With DFT-r2SCAN, we obtain for an interstitial Mo atom in amorphous hydrogenated silicon carbonitride, a-SiCN:H, containing 21 at.% H (ground-state site in each structural model, averaged over models) (remark: not checked against measurements; the glass is a bond-switching model; the guest binds to a flaw of the glass in some cells; inside a band) a (4+/3+) CTL above the VBM of -0.99 eV.
Calculations on the recoil ejection of O from the surface of bare amorphous HfO2 (kick along the outward normal to the O atom, which has 4 O-Hf bonds to the surface and lies 2.20 Å below the highest atom, 1.19 nm² cell at 0 K) with r2SCAN molecular dynamics (remark: not checked against measurements; a learned potential made the glass) yield a minimum recoil energy for ejection of 11.1 eV and a recoil threshold in units of the frozen-atom removal energy of 1.17.
Calculations on a 6-layer stack of BN in Ab Bc Ca Ab Ca Bc stacking (stacking sequence read from the bottom up, capital letters denote anions) with rev-vdW-DF2 with spin-orbit coupling (remark: not checked against measurements) yield a VBM at K relative to the vacuum level above of -5.897 eV, a layer 1 character of the valence-band maximum (bottom layer = 1) of 100 %, a layer 2 character of the valence-band maximum (bottom layer = 1) of 0.00 %, a layer 3 character of the valence-band maximum (bottom layer = 1) of 0.00 %, a layer 4 character of the valence-band maximum (bottom layer = 1) of 0.00 % and a layer 5 character of the valence-band maximum (bottom layer = 1) of 0.00 %.
Calculations on a Cl atom (bonded to 2 La of the surface) of reacted SiH2Cl2 (split into ClH2Si (on La and O) and Cl (on La)) on adsorbate-free hexagonal La$_{2}$O$_{3}$(0001) (adsorbed at a surface density of 0.83 × 10¹⁴ per cm²) with PBEsol ΔSCF on r2SCAN+rVV10 geometries (remark: not checked against measurements; other products may be lower; a little less sure, as it converged slowly) yield a Cl 2p3/2 BE shift (reference: Cl attached to Si in SiH$_{2}$Cl$_{2}$ vapor) of -3.97 eV.
Calculations on a surface Si atom (bonded to 3 C, and to F of the adsorbate; level with the adsorbate-free surface's top heavy atom) beside reacted HF (split into F (on Si) and H (on C)) on 4H-SiC (11$\bar{2}$0), clean (adsorbed at a surface density of 0.93 × 10¹⁴ per cm²) with r2SCAN ΔSCF on r2SCAN+rVV10 geometries (remark: other products may be lower) yield a Si 2p3/2 binding energy (referenced to the vacuum level of the adsorbate-free surface, calibrated to one measured line) of 105.97 eV, a Si 2p3/2 binding energy shift relative to the substrate peak of 0.44 eV, a Si 2p3/2 core-level shift excluding final-state screening, relative to the same line of the substrate of -0.07 eV and a screening component of the substrate-referenced silicon 2p3/2 binding-energy shift of 0.51 eV.
Calculations on gaseous Ir(C9H15O2)3 (C9H15O2 has SMILES CCCCC(C(C)=O)=C(C)[O-]) (from the crystal with space group P-1, 2 formula units per primitive cell, hypothetical packing copied from the Co analogue) with r2SCAN on an unrelaxed geometry taken from a crystal yield a relative energy of the S = 1 state with respect to the S = 0 state of 204 kJ/mol.
Calculations on the (Vac$_{\mathrm{Be}}$–B$_{\mathrm{Be}}$) defect complex in alpha-beryllium monoxide (lowest formation energy configuration for each q) with DFT-r2SCAN (remark: not checked against measurements) yield a lowest diagonal component of the elastic dipole tensor in its principal axes, for charge state +1 and a Fermi level at the valence band edge (positive if it swells the crystal) of -5.2 eV, a P$_{2}$ (principal elastic dipole components ordered P$_{1}$ ≤ P$_{2}$ ≤ P$_{3}$, positive = expansive), q = +1, E$_{F}$ = E$_{VBM}$ of 0.2 eV and a P$_{1}$ in the +1 charge state for E$_{F}$ = E$_{v}$ (elastic dipole principal values ordered P$_{1}$ ≥ P$_{2}$ ≥ P$_{3}$, positive for dilatation of the crystal) of 2.4 eV.
With DFT-r2SCAN, we obtain for an In atom (bonded to 5 O and 1 H; to 5 O without the defect; 2.07 Å from the defect) at an O vacancy with one H 2.5 Å away (charge -1; as H on metal; the missing O was bonded to 2 In and 1 Ga; the metals nearest to the vacant site are In at 1.4 Å, Ga at 1.6 Å, In at 2.2 Å, In at 3.2 Å and In at 3.5 Å) in a-InGaZnO (In:Ga:Zn = 10:1:1) (remark: not checked against measurements; a learned potential made the glass; metals trap two of the electrons, and in HSE06 such forms are almost never as stable as charge +1; without the cell's charged background, about 0.2 eV higher per unit of positive charge; with the core hole its sign may differ) an In 1s XPS binding energy shift (initial-state approximation) referenced to the mean of all In sites in the defect-free film of -0.07 eV and an initial-state In 1s core-level shift (CLS) from the same atom's binding energy in the pristine structure of 0.01 eV.